oxygen on a monolayer of Rh on Pt(111) at -1.3% strain by r²SCAN (VASP, four layers) -> E<sub>ad</sub> of O at 1/4 ML coverage -2.67 eV, change in work function at a coverage of 1/4 monolayer 0.38 eV
O adsorbed on monolayer Ir on Ru/Os(0001) by the mean of r²SCAN and BEEF-vdW -> E<sub>ad</sub> of O at 1/4 ML coverage -1.53 eV, adsorption energy of oxygen on increasing the coverage from 1/4 to 1/2 ML -1.03 eV, differential O adsorption energy from 1/2 to 1 ML -0.08 eV, E(swapped) − E(unswapped) for the top two layers under oxygen -0.18 eV/atom
oxygen on a monolayer of Rh on Rh on Os(0001) by the mean of r²SCAN and BEEF-vdW -> E<sub>ad</sub> of O at 1/4 ML coverage -2.21 eV, adsorption energy of oxygen on increasing the coverage from 1/4 to 1/2 ML -1.54 eV, differential O adsorption energy from 1/2 to 1 ML -0.88 eV, E(swapped) − E(unswapped) for the top two layers under oxygen 0.00 eV/atom
oxygen on Nb(110) at +2% strain by r²SCAN (VASP, four layers) -> E<sub>ad</sub> of O at 1/4 ML coverage -5.16 eV, change in work function at a coverage of 1/4 monolayer -0.17 eV
O/Ni_2ML/Cu(111) (-1% strain) by the mean of r²SCAN and BEEF-vdW -> E<sub>ad</sub> of O at 1/4 ML coverage -2.44 eV, change in work function at a coverage of 1/4 monolayer 0.93 eV, E(swapped) − E(unswapped) for the top two layers under oxygen 0.00 eV/atom
O/Ir(1 ML)/Pd(111) (ε = -3%) by BEEF-vdW (Quantum ESPRESSO) -> E<sub>ad</sub> of O at 1/4 ML coverage -1.82 eV, adsorption energy of oxygen on increasing the coverage from 1/4 to 1/2 ML -1.39 eV
oxygen on the (111) face of aluminum subjected to -2% strain by the mean of r²SCAN and BEEF-vdW -> E<sub>ad</sub> of O at 1/4 ML coverage -4.39 eV, adsorption energy of oxygen on increasing the coverage from 1/4 to 1/2 ML -4.59 eV, change in work function at a coverage of 1/4 monolayer -0.10 eV, surface-normal vibrational wavenumber of O at 1/4 ML 403 cm^-1, E(swapped) − E(unswapped) for the top two layers under oxygen 0.00 eV/atom
oxygen on Ir(111) at +5% strain by r²SCAN (VASP, free layers: 3, k points: 12, layers: 7) -> E<sub>ad</sub> of O at 1/4 ML coverage -2.22 eV, adsorption energy of oxygen on increasing the coverage from 1/4 to 1/2 ML -1.58 eV
oxygen on the (111) face of rhodium subjected to +3% strain by r²SCAN (our DFT code, four layers) -> E<sub>ad</sub> of O at 1/4 ML coverage -2.25 eV, change in work function at a coverage of 1/4 monolayer 0.37 eV
oxygen on the (0001) face of ruthenium subjected to +2% strain by r²SCAN (VASP, free layers: 2, k points: 12, layers: 4) -> E<sub>ad</sub> of O at 1/4 ML coverage -3.18 eV, adsorption energy of oxygen on increasing the coverage from 1/4 to 1/2 ML -2.45 eV
O/Tc(1 ML)/Pt(111) (ε = +2%) by the mean of r²SCAN and BEEF-vdW -> E<sub>ad</sub> of O at 1/4 ML coverage -3.99 eV, adsorption energy of oxygen on increasing the coverage from 1/4 to 1/2 ML -3.49 eV, differential O adsorption energy from 1/2 to 1 ML -3.07 eV, change in work function at a coverage of 1/4 monolayer -0.11 eV, surface-normal vibrational wavenumber of O at 1/4 ML 439 cm^-1, E(swapped) − E(unswapped) for the top two layers under oxygen 0.59 eV/atom
O/Ru/Rh/Ru(0001) at -2% strain by the mean of r²SCAN and BEEF-vdW -> E<sub>ad</sub> of O at 1/4 ML coverage -2.81 eV, change in work function at a coverage of 1/4 monolayer 0.25 eV, E(swapped) − E(unswapped) for the top two layers under oxygen 0.11 eV/atom
O/Ag(1 ML)/Os(0001) (ε = +1.6%) by r²SCAN (VASP, free layers: 2, k points: 16, layers: 4) -> E<sub>ad</sub> of O at 1/4 ML coverage -0.48 eV
oxygen on Cu(111) at -2% strain by BEEF-vdW (Quantum ESPRESSO, free layers: 2, k points: 12, layers: 4) -> E<sub>ad</sub> of O at 1/4 ML coverage -1.31 eV, change in work function at a coverage of 1/4 monolayer 1.11 eV
oxygen adsorbed on a single atomic layer of palladium over iridium on rhodium (111) subjected to +1% strain by RPA (VASP, free layers: 2, layers: 4) -> E<sub>ad</sub> of O at 1/4 ML coverage -1.19 eV
O/Hf/Nb/Hf(0001) by HSE06 (our DFT code, free layers: 2, k points: 12, layers: 4) -> E<sub>ad</sub> of O at 1/4 ML coverage -6.50 eV
O adsorbed on monolayer Re on Pd(111) by the mean of r²SCAN and BEEF-vdW -> E<sub>ad</sub> of O at 1/4 ML coverage -3.65 eV, adsorption energy of oxygen on increasing the coverage from 1/4 to 1/2 ML -3.40 eV, E(swapped) − E(unswapped) for the top two layers under oxygen 0.62 eV/atom
oxygen on the (111) face of palladium subjected to +0.6% strain by RPA (VASP, free layers: 2, layers: 4) -> E<sub>ad</sub> of O at 1/4 ML coverage -1.29 eV, adsorption energy of oxygen on increasing the coverage from 1/4 to 1/2 ML -0.71 eV
O/Al/Mo/Al(111) at +2% strain by HSE06 (our DFT code, free layers: 4, k points: 18, layers: 7, vacuum ang: 20) -> E<sub>ad</sub> of O at 1/4 ML coverage -4.26 eV, change in work function at a coverage of 1/4 monolayer -0.04 eV
oxygen on Os(0001) at +0.5% strain by the mean of r²SCAN and BEEF-vdW -> E<sub>ad</sub> of O at 1/4 ML coverage -2.59 eV, adsorption energy of oxygen on increasing the coverage from 1/4 to 1/2 ML -2.08 eV, differential O adsorption energy from 1/2 to 1 ML -1.48 eV, change in work function at a coverage of 1/4 monolayer 0.01 eV, surface-normal vibrational wavenumber of O at 1/4 ML 504 cm^-1, E(swapped) − E(unswapped) for the top two layers under oxygen 0.00 eV/atom
oxygen adsorbed on a single atomic layer of technetium over iridium on tungsten (110) subjected to -4% strain by the mean of r²SCAN and BEEF-vdW -> E<sub>ad</sub> of O at 1/4 ML coverage -5.87 eV
oxygen on a monolayer of Mo on Au(111) by RPA (GPAW) -> E<sub>ad</sub> of O at 1/4 ML coverage -4.71 eV, adsorption energy of oxygen on increasing the coverage from 1/4 to 1/2 ML -4.55 eV
O/Co/Ni/Co(0001) at +1% strain by r²SCAN (VASP, free layers: 3, k points: 12, layers: 6) -> E<sub>ad</sub> of O at 1/4 ML coverage -2.96 eV
oxygen on a monolayer of Tc on Ru(0001) at +2% strain by r²SCAN (VASP, free layers: 3, k points: 12, layers: 7) -> E<sub>ad</sub> of O at 1/4 ML coverage -3.95 eV, adsorption energy of oxygen on increasing the coverage from 1/4 to 1/2 ML -3.63 eV, differential O adsorption energy from 1/2 to 1 ML -3.15 eV
oxygen on the (111) face of platinum subjected to +3% strain by the mean of r²SCAN and BEEF-vdW -> E<sub>ad</sub> of O at 1/4 ML coverage -1.35 eV, adsorption energy of oxygen on increasing the coverage from 1/4 to 1/2 ML -0.91 eV, differential O adsorption energy from 1/2 to 1 ML 0.1 eV, change in work function at a coverage of 1/4 monolayer 0.17 eV, surface-normal vibrational wavenumber of O at 1/4 ML 407 cm^-1, E(swapped) − E(unswapped) for the top two layers under oxygen 0.00 eV/atom
O adsorbed on monolayer Mo on Pd(111) by RPA (GPAW) -> E<sub>ad</sub> of O at 1/4 ML coverage -4.03 eV
oxygen on the (110) face of tungsten subjected to +1% strain by r²SCAN (VASP, free layers: 2, k points: 12, layers: 4) -> E<sub>ad</sub> of O at 1/4 ML coverage -4.34 eV, adsorption energy of oxygen on increasing the coverage from 1/4 to 1/2 ML -4.29 eV, differential O adsorption energy from 1/2 to 1 ML -3.75 eV
O adsorbed on monolayer Ir on Pt/Os(0001) by the mean of r²SCAN and BEEF-vdW -> E<sub>ad</sub> of O at 1/4 ML coverage -2.04 eV, adsorption energy of oxygen on increasing the coverage from 1/4 to 1/2 ML -1.50 eV, differential O adsorption energy from 1/2 to 1 ML -0.45 eV, change in work function at a coverage of 1/4 monolayer 0.16 eV, surface-normal vibrational wavenumber of O at 1/4 ML 514 cm^-1, E(swapped) − E(unswapped) for the top two layers under oxygen -0.023 eV/atom
oxygen on a monolayer of Rh on Cu(111) at +3.6% strain by BEEF-vdW (VASP, free layers: 2, k points: 12, layers: 4) -> E<sub>ad</sub> of O at 1/4 ML coverage -1.96 eV, surface-normal vibrational wavenumber of O at 1/4 ML 505 cm^-1
O/Ir(1 ML)/Pt(111) (ε = -3%) by HSE06 (our DFT code) -> E<sub>ad</sub> of O at 1/4 ML coverage -2.14 eV, adsorption energy of oxygen on increasing the coverage from 1/4 to 1/2 ML -1.73 eV, change in work function at a coverage of 1/4 monolayer 0.23 eV
oxygen adsorbed on a single atomic layer of technetium over iridium on rhenium (0001) subjected to +6% strain by HSE06 (our DFT code) -> E<sub>ad</sub> of O at 1/4 ML coverage -3.91 eV, change in work function at a coverage of 1/4 monolayer 0.18 eV
O/Fe(1 ML)/Ni(111) (ε = +3%) by the mean of r²SCAN and BEEF-vdW -> E<sub>ad</sub> of O at 1/4 ML coverage -3.36 eV, surface-normal vibrational wavenumber of O at 1/4 ML 504 cm^-1, E(swapped) − E(unswapped) for the top two layers under oxygen 0.21 eV/atom